Simulation summary

Crystal	Space group	System	Theory	Remark	Result
amorphous InGaZnO4 of low density (4.75 g/cm³)	-	In atom (bonded to 4 O at 2.02 to 2.09 Å), defect-free, quenched sample 7	LAK on r2SCAN geometries	such values missed their lab check, which had only other elements; a learned potential made the glass	C_Q(¹¹⁵In) 358 MHz
clean amorphous Al2O3	-	surface O atom (bonded to 2 Al, and to Hf of the adsorbate; 0.2 Å above the adsorbate-free surface's top heavy atom; one of 2 alike) beside intact adsorbed HfCl4, 0.90 nm⁻² coverage	PBEsol ΔSCF on r2SCAN+rVV10 geometries	its lab check passed, but had no case like this; one small patch, and a learned potential made the glass; at best metastable, as a reacted form is lower	O 1s core-electron binding energy (CEBE) from the adsorbate-free substrate's vacuum level on a scale anchored to one measured line 536.82 eV; ΔE_B(O 1s) relative to the substrate line -0.07 eV
the aqueous cleavage of the Si-B bond of SiH2(OH)-BH3⁻ (a cluster model of boron-doped silicon) by HF2⁻	-	3 further explicit waters, etchant at 1 mol/L, direct path with no adduct	ωB97M-V/SMD//B3LYP-D4	this method missed its lab check; continuum solvation is poor at so high a charge	ΔG of the reactant complex vs. separated reactants (25 °C) 25.0 kJ/mol; free energy of TS1 (H transfer) relative to isolated reactants at 25 °C 117.1 kJ/mol; Gibbs energy of the uncleaved intermediate referenced to infinitely separated reactants at 25 °C 52.3 kJ/mol; Gibbs energy of the second transition state relative to the separated reactants (Si-F forms and Si-B breaks, 25 °C) 57.3 kJ/mol; Gibbs free energy of the product complex relative to the separated reactants at 25 °C -96.9 kJ/mol
gas-phase dissociative electron attachment e⁻ + GaEt3 → GaEt2⁻ + C2H5	-	-	B2GP-PLYP-D3(BJ)//ωB97X-D3(BJ)	not checked against measurements	0 K thermochemical limit for the reaction 1.96 eV
wurtzite ZnO with 16.7% Mg on the cation sublattice	-	cell relaxed to zero stress, single Zn40Mg8O48 SQS, all units switched together via the layered hexagonal phase	r²SCAN	the same calculation in r2SCAN+rVV10 missed its lab check; real films switch at far lower fields	intrinsic E_c from the steepest slope of the path (forward) 16.0 MV/cm; backward intrinsic coercive field (maximum-slope estimate from the switching path) 16.0 MV/cm
isolated neutral Si–Os atom pair	-	zero of energy at infinitely separated atoms, lowest electronic state obtained	scalar-relativistic r2SCAN	not checked against measurements; lacks spin-orbit coupling, which matters here	V(r = 0.9 Å) 186.1 eV; V(r = 1 Å) 115.1 eV; V(r = 1.1 Å) 71.31 eV; V(r = 1.2 Å) 44.17 eV; V(r = 1.3 Å) 27.16 eV; V(r = 1.4 Å) 15.49 eV
bare (001) surface of C54-TiSi2	-	surface Si atom (bonded to 2 Si and 4 Ti, and to C of the adsorbate; 0.1 Å above the adsorbate-free surface's top heavy atom) beside intact adsorbed EtCOOH, 0.64 nm⁻² coverage	r2SCAN on r2SCAN+rVV10 geometries	the thin slab distorts; the surface is metastable, as it has a lower form; a bond of the surface opens	net Bader charge of the silicon atom in the ground state 0.10 e; Si Bader charge (core-hole state, incl. hole charge) -0.60 e
unsupported (001) nanosheet comprising 6 cationic layers of orthorhombic Pca21-HfO2	-	polar axis: c, cell area: 26 Å², NH3 uptake: 2 per face per cell, face labels: as-cut polarization	HSE06 on r2SCAN+rVV10 geometries	not checked against measurements; the film left that phase as it relaxed, and what it became depends on the search; sensitive to the arrangement of H	E_vac(P+ face) − E_vac(P− face) 0.02 eV
amorphous indium zinc oxide with an atomic In:Zn ratio of 1:3	-	In atom (bonded to 6 O; 3.66 Å from the defect) at interstitial H (charge -1; as H on metal; nearest metals Zn at 1.7 Å, Zn at 1.7 Å, Zn at 2.9 Å, In at 2.9 Å and Zn at 3.1 Å)	r²SCAN	not checked against measurements; a learned potential made the glass; usually not the lowest form at this charge; without the cell's charged background, about 0.2 eV higher per unit of positive charge; with the core hole its sign may differ	ΔE_B(In 1s, initial state) with respect to the pristine-film In average 0.31 eV; ΔE_B(In 1s, initial state) with respect to the same site in the defect-free cell -0.02 eV
Cu2O(100) with bridging OH at an areal density of 5.6/nm², standing in for copper's native oxide	-	(2,4-dimethylpentadienyl)(ethylcyclopentadienyl)ruthenium adsorbed, in-plane cell area 1.43 nm²	r2SCAN+rVV10	crowded by its periodic images	d_min(H_molecule–Cu_surface) 2.35 Å; Bader charge of the adsorbate 0.01 e
diamond cubic Si	Fd-3m	Zn on Si's site next to a vacancy of Si, in its lowest form at each charge	HSE06	-	CTL (0/-1) referenced to the valence band edge, cell volume changed hydrostatically by -1.5% 0.730 eV; CTL (0/-1) referenced to the valence band edge, cell volume changed hydrostatically by +1.5% 0.732 eV; thermodynamic transition level 0/-1 above the valence band edge for -2% biaxial strain on (001), in the most stable defect orientation 0.569 eV; thermodynamic transition level 0/-1 above the valence band edge for +2% biaxial strain on (001), in the most stable defect orientation 0.541 eV; CTL (0/-1) from the valence band edge at -1% strain, [110] uniaxial loading, most favourable orientation 0.627 eV; CTL (0/-1) from the valence band edge at +1% strain, [110] uniaxial loading, most favourable orientation 0.650 eV
SiO2 (amorphous)	-	one Ar atom, static geometry at the minimum-energy site of one simulation cell, centre 3.56 Å from the closest atom of the guest-free glass, closest contact Ar···O = 3.56 Å	r2SCAN+rVV10	a learned potential made the glass	Bader topological charge of Ar 0.00 e; Δr_max of the host atoms 0.00 Å; energy cost of deforming the glass 0.00 eV